Computed values

InP, oxygen-carbon pair (OP–CP), charge 0, Cs symmetry, local vibrational mode: the 2nd highest of 6 / PBEsol at r²SCAN's lattice (remark: the structure may be metastable in r2SCAN) / ω_harm (64-site cell, 1 k-point) 509 1/cm
GaN, fluorine-fluorine pair (F_i–F_i), charge -2, Cs symmetry, local vibrational mode: the 2nd highest of 3 found about its light atoms, shared by the defect's F and F, in a phonon gap / HSE06 at r²SCAN's lattice (remark: its lab check passed, but had no case like this) / ω_harm (72-site cell, 1 k-point) 427 1/cm
2H-MoS2 (space group P63/mmc, hexagonal), hydrogen-vacancy pair (H_i–v_Mo), 2H polytype, at the measured lattice, charge -3, Cs symmetry, local vibrational mode: the 3rd highest of 3, a bend or wag of H across its bond to S / DFT-PBEsol (remark: the structure may be metastable in r2SCAN) / vibrational frequency in the harmonic approximation 626 1/cm
a-SiO2 surface at a coverage of 4.1 OH/nm², band of the C-C stretch of CH3 bonded to C (mixed with the rock of CH3 bonded to C; N-C stretch of CH3 bonded to N; the higher in wavenumber of 2 such; one mode per cell) at the reacting site after the step (O)2Hf(NEtMe)2* + H2O → (O)2Hf(NEtMe)(OH)* + HNEtMe (earlier: Hf(NEtMe)4 binds at O-H and loses NEtMe as HNEtMe, then the grafted group loses NEtMe as HNEtMe to another O-H), 1.5 nm² cell / DFT-PBEsol (remark: such values missed their lab check in r2SCAN+rVV10; one small patch, and a learned potential made the glass; the product may have lower forms) / vibrational frequency in the harmonic approximation 1051 1/cm
clean Rh(111), band of the symmetric Rh-Al stretch of Al bonded to two C and three Rh (mixed with the motion of the slab's own bonds; one mode per cell) at the reacting site before the step Cl* + AlMe2* → AlMe2Cl (earlier: AlMe2Cl monomer dissociates at its bond to Cl), 1.0 nm² cell / rev-vdW-DF2 (remark: such values missed their lab check in r2SCAN+rVV10) / vibrational frequency in the harmonic approximation 296 1/cm
hydroxylated m-HfO2(-111) with 2.3 terminal and 2.3 bridging OH groups per nm², band of the bend of OH bonded to two Hf (the 2nd highest in wavenumber of 3 such; one mode per cell) at the reacting site after the step O-H* + HfBr4 → O-HfBr3* + HBr, 1.3 nm² cell / DFT-PBEsol (remark: such values missed their lab check in r2SCAN+rVV10; the product may have lower forms) / vibrational frequency in the harmonic approximation 1031 1/cm
bare Ir(111), band of the symmetric W-Cl stretch of Cl bonded to Ir and W (one mode per cell) at the reacting site after the step WCl5 → WCl4* + Cl*, 1.0 nm² cell / DFT-PBEsol (remark: such values missed their lab check in r2SCAN+rVV10; the product may have lower forms) / vibrational frequency in the harmonic approximation 313 1/cm
clean W(110), band of the antisymmetric W-C stretch of C bonded to O and three W (mixed with the skeletal bend at C bonded to O and three W; the lower in wavenumber of 2 such; one mode per cell) at the reacting site after the step Mo(CO)6 → Mo(CO)5* + CO*, 1.1 nm² cell / r²SCAN+rVV10 (remark: such values missed their lab check in r2SCAN+rVV10; the product may have lower forms) / vibrational frequency in the harmonic approximation 359 1/cm
tetragonal GeO2, hydrogen-nitrogen pair (H_i–N_O), charge 0, Cs symmetry, local vibrational mode: the 3rd highest of 3, a bend or wag of H across its bond to N / PBEsol at r²SCAN's lattice / vibrational frequency in the harmonic approximation 1030 1/cm
beta-Ga2O3 (space group C2/m), interstitial O next to interstitial O, charge 0, at a 3-fold site of O, C1 but nearly Cs symmetry, local vibrational mode: the 2nd highest of 2, mainly a stretch of O-O / DFT (r2SCAN) (remark: its lab check passed, but had no case like this) / vibrational frequency in the harmonic approximation 970 1/cm / ω_harm (80-site cell, 1 k-point) 968 1/cm / harmonic wavenumber ν̃ of the doubly ¹⁸O-labelled defect (both ¹⁶O replaced) 947 1/cm / ω_harm (¹⁶O → ¹⁸O at an O 1.47 Å from the defect O) 940 1/cm
bixbyite In2O3, zinc-nitrogen pair (ZnIn–NO), charge +3, C1 symmetry, local vibrational mode: the 3rd highest of 3 / PBEsol at r²SCAN's lattice (remark: its lab check passed, but had no case like this) / vibrational frequency in the harmonic approximation 659 1/cm
Mo(110), with half a layer of O in threefold hollows (2×1), band of the symmetric Mo-N stretch of N bonded to two C and two Mo (mixed with the torsion of CH3 bonded to N; motion of the slab's own bonds; one mode per cell) at the reacting site after the step SiMe3(NMe2) → SiMe3* + NMe2*, 1.1 nm² cell / r²SCAN+rVV10 (remark: such values missed their lab check in r2SCAN+rVV10; the product may have lower forms; less sure, as it couples to atoms that were held) / vibrational frequency in the harmonic approximation 345 1/cm / harmonic frequency with H replaced by D 312 1/cm
hydroxylated (001) face of monoclinic-phase ZrO2 with bridge-bonded OH at an areal density of 7.5 nm⁻², band of the antisymmetric Zr-O stretch of OH bonded to two Zr (2 modes per cell) at the reacting site after the step O-H* + MoO2Cl2 → O-MoO2Cl* + HCl, 1.1 nm² cell / DFT-PBEsol (remark: such values missed their lab check in r2SCAN+rVV10; the product may have lower forms; less sure, as it couples to atoms that were held) / intensity-weighted average harmonic wavenumber 508 1/cm
sinoite (Si2N2O), phosphorus-phosphorus pair (PSi–PSi), charge 0, C1 symmetry, local vibrational mode: the 2nd highest of 2, mostly of atoms other than the defect's P, in a phonon gap / DFT (r2SCAN) (remark: its lab check passed, but had no case like this) / vibrational frequency in the harmonic approximation 865 1/cm
hydroxylated α-Al2O3(0001) (15.3 bridging OH/nm²), band of the umbrella of CH3 bonded to Si (3 modes per cell) at the reacting site before the step O-SiMe3* + ZnEt2 → O-ZnEt* + SiMe3Et (earlier: SiMe3(NMe2) binds at O-H and loses NMe2 as HNMe2), 1.4 nm² cell / r²SCAN+rVV10 (remark: such values missed their lab check in r2SCAN+rVV10) / intensity-weighted average harmonic wavenumber 1246 1/cm / harmonic frequency with H replaced by D 992 1/cm
otherwise H-passivated Si(001)-(2×1) surface, band of the Ge-H stretch of GeH bonded to Ge and two Si (one mode per cell) at the reacting site before the step Br* + H* → HBr(g) (at the two atoms of one dimer (Ge-Br and Ge-H)), 2.4 nm² cell / r²SCAN+rVV10 / vibrational frequency in the harmonic approximation 2087 1/cm / anharmonicity-corrected wavenumber (Morse model) 2007 1/cm / harmonic frequency with H replaced by D 1486 1/cm